optB88-vdW gives TiNb₂Mo₂Co [I4/mmm] (remark: doubtful: it includes the strain energy of another functional's geometry) a Ti₃Mo₂Co–Nb₃Mo₂Co mixing energy (P4/mmm endmembers as reference) of -35.87 meV atom⁻¹.